[r2SCAN+rVV10] Mg2Sn2Bi [P21/m]: heat of formation = -0.05 eV atom⁻¹
[r2SCAN+rVV10] monoclinic K2SrNpBr8 [P2/m]: heat of formation = -1.90 eV atom⁻¹